Computed values

r2SCAN on HSE06 geometries predicts that an interstitial ruthenium atom in monoclinic hafnia in P2$_{1}$/c (charge +1, spin 1/2, about Ci symmetry, nucleus: Hf with 7 O at 2.07 to 2.26 Å and 1 Ru at 2.52 Å, 2.52 Å from the atom with the most spin, mean of 2 alike) (remark: hardly checked against measurements for such a metal; the isotropic part lacks core polarization) has an A$_{iso}$(¹⁷⁷Hf) of -1.87 MHz and a ¹⁷⁷Hf anisotropic hyperfine parameter b (A∥ = a + 2b) of 0.30 MHz.